formula & symmetry & system & theory & remark & result \\
\hline
Co_6 on α-cristobalite SiO$_{2}$(101) with 4.9 F/nm² & - & lowest total energy among the structures sampled, no cluster-surface reaction & HSE06+D3(BJ)//r2SCAN+rVV10 & the same calculation in r2SCAN+rVV10 missed its lab check; the program warned about an electronic state & binding energy per atom against isolated adatoms (positive if bound) 1.64 eV; binding energy per atom against free atoms (positive if bound) 1.72 eV \\
hydroxylated anatase TiO$_{2}$(001), OH_t density = 4.7 nm⁻² (t = terminal) & - & reaction O-TiCl3* + H2O → O-TiCl2(OH)* + HCl (co-reactant's ligand exchange; following O-H* + TiCl4 → O-TiCl3* + HCl; the grafted Ti is bonded to one O and one OH of the surface), 1.28 nm² surface cell & RPBE//r2SCAN+rVV10 & r2SCAN+rVV10 missed its lab check on barriers; a higher saddle may lie on the way; the barrier may be largely the molecule's release from another site & activation barrier (from the adsorbed state) 0.46 eV; transition-state energy (relative to the separated reactants) 0.17 eV \\
amorphous InGaZnO4 & - & Zn atom (bonded to 4 O; 3.36 Å from the defect) at an O vacancy holding one H (charge -1; as H on metal; the missing O was bonded to 1 Ga and 2 Zn; nearest metals Ga at 1.8 Å, Zn at 2.1 Å, In at 2.5 Å, Zn at 3.0 Å and Zn at 3.4 Å) & r²SCAN & not checked against measurements; a learned potential made the glass; metals trap two of the electrons, and in HSE06 such forms are almost never as stable as charge +1; includes a lasting rearrangement of the glass; without the cell's charged background, about 0.2 eV higher per unit of positive charge; with the core hole its sign may differ & initial-state Zn 1s binding-energy shift (relative to its element's mean in the defect-free film) 0.50 eV; initial-state Zn 1s binding-energy shift (relative to the same atom without the defect) 0.23 eV \\
zinc-blende gallium phosphide & F$\bar{4}$3m & point defect F$_{\mathrm{i}}$, defect charge -1, carrier-phonon scattering not included & r2SCAN + T-matrix and Boltzmann transport & this method missed its lab check on dopants that give free carriers; the defect's scattering is probably a little low & lattice thermal conductivity at 300 K (1e17 defects/cm³) 103 W/(m K); lattice thermal conductivity at 300 K (1e18 defects/cm³) 100 W/(m K); lattice thermal conductivity at 300 K (1e19 defects/cm³) 82.2 W/(m K); lattice thermal conductivity at 300 K (1e20 defects/cm³) 47.3 W/(m K); lattice thermal conductivity at 300 K (1e21 defects/cm³) 21.4 W/(m K) \\